Calculated properties

adsorbed CH$_2$C(C)CC(CH)CH$_2$ on Ru(10$\bar{1}$5) by RPBE//rev-vdW-DF2 (remark: the same calculation in rev-vdW-DF2 missed its lab check) -> formation energy (against CH4(g) and H2(g)) 8.84 eV
interstitial molecular N$_2$ in amorphous InGaZnO$_4$, at a site beside a void where it rests at charge 0 as an N2 molecule, with N bonded to no metal, and N bonded to Zn at 2.38 Å, Fermi level at the conduction band minimum, against N2 gas by DFT-HSE06 (remark: a learned potential made the glass; not checked against measurements; without dispersion; one site in one model) -> formation energy (charge 0) 1.51 eV
adsorbed CN on Mo(110) by rev-vdW-DF2 (remark: this method missed its lab check) -> formation energy (against CH4(g), NH3(g) and H2(g)) 0.44 eV